Calculated properties

Within B3LYP-D4/C-PCM, hydrolysis of the Si–N bond in the silicon nitride cluster model SiF3-NHSiH3 by water in aqueous solution (associative mechanism, in pure water, 6 extra water molecules treated explicitly) (remark: this method missed its lab check; rough, as its top isn't a saddle; ωB97M-V's Si-N barriers are far below those from measured etch rates) is found to have a Gibbs energy rise at 25 °C (between the two points that set ωB97M-V's barrier) of 19.6 kJ/mol.